Simulation summary

crystal  symmetry  case  method  remark  energy of substitution [eV]
In3S4  I41/amd  Cr-for-In substitution (6-fold site), 1 in 12  MACE-MPA-0 (machine-learned potential)  -  -0.5
Sc5Ir6Sn  C2/m  Nb substituting for Sc (site 2 of 3), 1 in 10  DFT-PBEsol  -  1.4
D022 NbPd3  I4/mmm  Zn-for-Nb substitution, 1 in 9  PET-OMat-S (machine-learned potential)  -  0.1
V2GaC  P63/mmc  Se substituting for C, 1 in 8  r2SCAN-L  doubtful: it includes the strain energy of another functional's geometry  4.0
S4Sn3Te4V  P3m1  As-for-S substitution (site 4 of 4), 1 in 12  PET-OMat-S (machine-learned potential)  doubtful: it includes the strain energy of another functional's geometry  1.3
AgBaSb  P63/mmc  Cd-for-Ag substitution, 1 in 8  SevenNet-l3i5 (machine-learned potential)  -  0.1
AlB2  P6/mmm  Mn-for-Al substitution, 1 in 24  DFT-PBEsol  doubtful  -0.6
Pt7Sc3Si4  P-1  Zr-for-Sc substitution (16-fold site), 1 in 6  MACE-MPA-0 (machine-learned potential)  -  0.2
Hf2O8SiTi  I-4m2  Sc-for-Ti substitution, 1 in 4  AM05  doubtful: it includes the strain energy of another functional's geometry  2.6
Ti5Se4  I4/m  Y substituting for Ti (12-fold site), 1 in 15  r2SCAN+D3(BJ)  -  1.5
zeta-Cu10Sn3  P63/m  Bi-for-Sn substitution, 1 in 6  vdW-DF-C09  doubtful: it includes the strain energy of another functional's geometry  1.1
As2Ge2Te5  P-3m1  Bi-for-As substitution, 1 in 8  vdW-DF-C09  doubtful: it includes the strain energy of another functional's geometry  -0.4
Au14CuMg  P4/mmm  Ag-for-Au substitution (site 4 of 5), 1 in 28  DFT-r2SCAN  -  0.1
K2HgTe2  Ibam  Se substituting for Te, 1 in 12  optPBE-vdW  doubtful: it includes the strain energy of another functional's geometry  -0.2
kesterite Cu2GeS4Zn  -  Rh-for-Cu substitution (site 1 of 2), 1 in 10  r2SCAN+D3(BJ)  -  1.7
Fe2AlGe  Fm-3m  Cr substituting for Fe, 1 in 16  SevenNet-l3i5 (machine-learned potential)  -  0.4
CLa2MgMn  P4/mmm  Ge-for-C substitution, 1 in 6  DFT-HSE06  doubtful: it includes the strain energy of another functional's geometry  -0.4
Hg5S3Se3Zn  P3m1  Sb-for-Se substitution (site 1 of 3), 1 in 9  DFT-HSE06  -  1.5
Se4V5  I4/m  Si-for-vanadium substitution (12-fold site), 1 in 15  MS1  doubtful: it includes the strain energy of another functional's geometry  1.4
Al5Ba3  P63/mmc  Ge-for-Al substitution (3-fold site), 1 in 20  r2SCAN+SOC  -  -0.8
As5Nb4Rh5  I-4  S-for-As substitution (8-fold site), 1 in 15  PET-MAD-S 1.6+D3(BJ) (machine-learned potential)  -  0.3
Pd3S  Cmcm  Bi-for-Pd substitution (9-fold site), 1 in 24  DFT-PBEsol  -  0.8
In3Al2PSb4  R3m  Sn substituting for Sb (site 2 of 4), 1 in 16  r2SCAN+rVV10  -  0.8
AsPdZr  P31m  Hf-for-Zr substitution, 1 in 9  r2SCAN-L  -  0.4